First-principles data

| Formula | Space group | Method | Result |
|---|---|---|---|
| Bi2O2Te | I4/mmm | r2SCAN | mass per unit volume 9.41 g/cc; energy relative to the most stable decomposition products -9 meV atom⁻¹; E_coh 3.44 eV per atom |
| CdZnCl4 (cadmium zinc chloride) | P2/c | r2SCAN+rVV10 | volume 22.8 Å³/atom |